First-principles data

clean amorphous HfO<sub>2</sub>, reaction [C6H6N]* + Ru(tmm)(CO)3 → [C6H6N]Ru(tmm)(CO)2* + CO (Ru(tmm)(CO)3 = tricarbonyl(trimethylenemethane)ruthenium) at a full inhibitor layer of aniline (bound by aniline → C6H6N* + H*; 1.7 per nm²), supercell area of 1.19 nm²; optB88-vdW//r2SCAN+rVV10 (remark: not checked against measurements; one patch of a glass that a learned potential made); reaction energy before product desorption, relative to the separated reactants: 0.87 eV; reaction energy to the fully separated products, referenced to the separated reactants: 0.83 eV